MoOI2 adsorbed on Mo(321) by detailed balance with unit sticking on optB88-vdW//rev-vdW-DF2 (remark: the same calculation in rev-vdW-DF2 missed its lab check on binding energies; a bond is so stretched that an adsorbate may be little more than its pieces; some starts fell apart, so it may be short-lived) → log10 k_des (s⁻¹) at 200 °C -57.5, log10 k_des (s⁻¹) at 300 °C -44.3, log10 k_des (s⁻¹) at 400 °C -35.0